Calculated properties

r2SCAN+D3(BJ) predicts that Br2ICl in C2/m has an average distance d_avg from Cl to the 2 nearest atoms of 2.524 Å and an average distance d_avg from I to the 2 nearest atoms of 2.657 Å.